DFT results

Task: estimate the DFT-HSE06 result for VGa (Cmcm).
Answer: D(E) averaged from about 0.2 eV below to about 0.2 eV above EF 0.234 states/eV per atom and avg. Fermi velocity vF 4.405 10⁵ m/s

Task: estimate the mBJ result for BaTa2O6 (P-31m).
Answer: direction-averaged hole mass mh (harmonic mean) 1.341 m_0

Task: estimate the r2SCAN+rVV10 result for ordered W0.75Mo0.25Se2 (P-6m2) (-2.4% isotropic strain within the (0001) plane).
Answer: ε⊥ (normal to the (0001) plane) 1.140 %

Task: estimate the AM05 result for NiAgIn4 (P4/mmm) (at p = 3 GPa).
Answer: mean atomic volume 20.5 A^3/atom

Task: estimate the SevenNet-l3i5 (machine-learned potential) result for CaAg2O4 (I41/a).
Answer: mean atomic volume 13.3 A^3/atom

Q: What does PET-MAD-S 1.6+D3(BJ) (machine-learned potential) give for ZrO2 (P42/nmc) (+3% uniaxial strain along [100], other dimensions held)?
A: The E_strained − E_unstrained is 11.51 meV atom⁻¹ and the uniaxial stress (tension positive) is 10.50 GPa.

Task: estimate the DFT-PBEsol result for IrRu (Pm-3m) (remark: without LO-TO splitting).
Answer: highest phonon wavenumber at q = 0 (without LO–TO splitting) 170 cm^-1

Q: What does DFT-PBEsol give for LuZrGe (P4/nmm)?
A: The stiffness matrix element C33 is 205.8 GPa, the stiffness matrix element C44 is 52.40 GPa, the free-carrier plasma energy averaged over all directions is 3.327 eV, the basal-plane Drude plasma energy ħω_p is 3.671 eV, the ωp ∥ c is 2.499 eV and the orientation-averaged ρλ product is 17.06 10⁻¹⁶ Ω m².

Task: estimate the DFT (LDA) result for CuAgIn2S4 (I-4).
Answer: lowest Γ-point phonon frequency excluding acoustic modes (imaginary reported as negative) 50.26 cm^-1

Q: What does PBE0-1/3 give for rock-salt MgSe (-1.5% [111] uniaxial strain)?
A: The calculated bandgap is 3.81 eV.
As measured, unstrained MgSe (zinc blende, F-43m) has a band gap of 4.05 eV (300 K).

Q: What does DFT-HSE06 give for Ti2GaGe3 (Amm2) (+1.6% biaxial strain in the (001) plane)?
A: The mean atomic volume is 16.1 A^3/atom.

Q: What does OFR2 give for Ag2LaAs2 (P-3m1)?
A: The D(E) averaged from about 0.2 eV below to about 0.2 eV above EF is 0.602 states/eV per atom.